{"formula": "magnesium cadmium zinc oxide (MgCdZn2O4)", "sg": "#38", "xc": "PBE0@PBE", "calculated direct gap Eg,dir [eV]": 2.967}